crystal & system & method & remark & harmonic wavenumber [cm-1] \\
\hline
α-cristobalite SiO2(101) with 4.9 single silanols per nm² & loss peak (mostly the O-H stretch of weakly hydrogen-bonded OH bonded to Si; the lower in wavenumber of 2 such) in the infrared difference spectrum (after less before, reacting groups only, field normal to the surface, 20 cm-1 line width) of the step O-H* + Ru(EtCp)(dmpd) → O-Ru(EtCp)* + Hdmpd (dmpd = 2,4-dimethylpentadienyl), 1.6 nm² cell & r2SCAN+rVV10 & such values missed their lab check in r2SCAN+rVV10; the product may have lower forms & 3697 \\